First-principles data

Within HSE06 hybrid DFT, substitutional fluorine on the oxygen site next to substitutional scandium on the hafnium site in HfO₂ (No. 29) (charge -1, spin 1/2, on the O site with 3 Hf at a mean 2.10 Å, about C1 symmetry, nucleus: Hf with 6 O at 2.06 to 2.34 Å and 1 F at 2.32 Å, with the most spin) (remark: hardly checked against measurements for such a metal; this charge is never the stable one; the electron may be partly the host's own; the orbital term is left out, and may be large; the isotropic part lacks core polarization) is found to have an isotropic hyperfine coupling constant of ¹⁷⁷Hf of 3.18 MHz and a ¹⁷⁷Hf anisotropic hyperfine parameter b (A∥ = a + 2b) of 6.02 MHz.